SevenNet-0 (machine-learned potential) gives TiSiC2 in P3m1, #156 an atomic volume of 11.7 Å3/atom.

PET-OMat-S+D3(BJ) (machine-learned potential) gives ordered W0.5Mo0.5S2 in P-6m2, #187 ((0001) biaxial strain, ε = +2%) an energy difference ΔE with respect to the unstrained lattice of 11.43 meV per atom and an average in-plane stress (σxx + σyy)/2 (tensile > 0) of 5.088 GPa.

DFT-PBEsol predicts that Nb2PtPdSi2 in Pmn21, #31 has an average DOS within approximately ±0.4 eV of the Fermi level of 0.572 states/eV per atom.

DFT-PBEsol predicts that AgPd2FeO4 in C2/m, #12 (-3% (001) biaxial strain, out-of-plane dimension fixed) (remark: doubtful) has an energy difference ΔE with respect to the unstrained lattice of 31.78 meV per atom.